Y₆MoO₁₂ (R3̄), Ti_Y, 1 in 12 by WC -> net magnetic moment of the simulation cell (spin only) 0.999 μB